Computed values

CaThB4C4 (P4/m) | GGA-PBEsol | density: 5.65 g/cm³ | states at Fermi level: 0.22 per eV per atom
Na2AuN3 (I4/mmm) | r2SCAN meta-GGA | net magnetic moment: 0.00 μB per atom
tetragonal Rb2KScF6 | r2SCAN meta-GGA | static dielectric constant: 7.8
TlBiMo2O8 (Pccm) | G₀W₀@r²SCAN (with r²SCAN's spin-orbit coupling added) | calculated least direct gap by G0W0 with spin-orbit coupling: 3.72 eV | calculated excess of the least direct gap over the band gap by G0W0 with spin-orbit coupling: 0.00 eV
NbSBr2 (C2) | r²SCAN+D4 | net magnetic moment: 0.00 μB per atom
MoO3-II (P21/m) | the Bethe-Salpeter equation (on r²SCAN's bands) | binding energy of the lowest singlet exciton by the Bethe-Salpeter equation: 0.947 eV | height of the first bright exciton above the lowest singlet: 0.000 meV | total oscillator strength of the first bright exciton: 0.14 per nm³ | best-polarised oscillator strength of the first bright exciton: 0.4 per nm³ | height of the lowest singlet exciton above the lowest triplet: 235.7 meV
NaAgO2 (Pnma) | r²SCAN+rVV10 | volume: 12.6 Å³ per atom
ordered Mg0.5Cd0.5Se2C2N2 (P-1) | HSE06 hybrid DFT | calculated least direct gap: 3.76 eV
Ta3Ga (Pm-3n) | r2SCAN meta-GGA | density: 14.80 g/cm³ | energy above competing phases: 106 meV/atom | cohesive energy: 6.80 eV/atom | states at Fermi level: 1.41 per eV per atom
Th3SiC (Cmcm) | PBEsol, at 300 K with vibrations | volume at 300 K with vibrations by PBEsol: 23.26 Å³ per atom
Hg3SbS4Cl (P63mc) | r²SCAN+rVV10 | formation energy: -0.37 eV per atom
CsCo2TaSe6 (Cm), without spin polarization | r2SCAN meta-GGA | formation energy: -0.74 eV per atom
ZrCl4 (C2/m) | r²SCAN+D4, harmonic | lowest optical phonon at Γ (negative if imaginary) by r2SCAN: 50 cm⁻¹ | highest phonon at Γ without the LO shift by r2SCAN: 385 cm⁻¹ | lowest phonon among the waves that double the cell (negative if imaginary) by r2SCAN: 8 cm⁻¹ | most imaginary phonon (negative, or 0 if there is none) by r2SCAN: 0 cm⁻¹ | top of the phonon spectrum by r2SCAN: 418 cm⁻¹ | mean phonon frequency by r2SCAN: 185 cm⁻¹
RbCu6P2 (P4/mmm) | r²SCAN+rVV10 | density: 5.86 g/cm³ | energy above competing phases: 17 meV/atom | cohesive energy: 3.80 eV/atom | states at Fermi level: 0.33 per eV per atom
YbPdIn2 (Cmcm) | r2SCAN meta-GGA | density: 9.48 g/cm³ | energy above competing phases: -38 meV/atom | cohesive energy: 3.46 eV/atom | states at Fermi level: 0.72 per eV per atom
NaBi3S2 (P-3m1) | r2SCAN meta-GGA | net magnetic moment: 0.00 μB per atom
KAuTe (Pmma) | r2SCAN meta-GGA | electronic permittivity by r2SCAN: 5.47
ZrZnGa2 (P4/mmm) | GGA-PBEsol | volume: 16.2 Å³ per atom
Si2O(PO4)2 (P-1) | HSE06 hybrid DFT | calculated least direct gap: 7.73 eV
BaCrTe2 (Cmcm) | r²SCANh | band gap by r2SCANh: 1.48 eV | excess of the least direct gap over the band gap by r2SCANh: 0.14 eV
Li2PdAg3 (P-3m1) | r2SCAN meta-GGA | density: 7.81 g/cm³ | energy above competing phases: 38 meV/atom | cohesive energy: 2.82 eV/atom | states at Fermi level: 0.26 per eV per atom
PbI2 (Pnnm) | r²SCAN+rVV10 | static dielectric constant: 21.5 [lab value: PbI2 (P-3m1): static permittivity 20.8]
Cs4MgBr6 (R-3c), temperature: 300 | r2SCAN meta-GGA | lattice thermal conductivity in its best direction at 300 K by the Boltzmann equation in r2SCAN: 0.34 W/(m K) | mean lattice thermal conductivity with one isotope of each element at 300 K by the Boltzmann equation in r2SCAN: 0.28 W/(m K) | share of the heat-carrying phonons' scattering that is by four-phonon collisions at 300 K by the Boltzmann equation in r2SCAN: 14 % | free path beyond which half of the heat is carried at 300 K by the Boltzmann equation in r2SCAN: 7.2 nm
SrPO3F (P21/c), gap: G0W0 | the Bethe-Salpeter equation (on r²SCAN's bands) | binding energy of the lowest singlet exciton by the Bethe-Salpeter equation: 1.153 eV | height of the first bright exciton above the lowest singlet: 702 meV | separation of the lowest singlet from the first that isn't dark: 702 meV | total oscillator strength of the first bright exciton: 0.16 per nm³ | best-polarised oscillator strength of the first bright exciton: 0.5 per nm³ | height of the lowest singlet exciton above the lowest triplet: 164.0 meV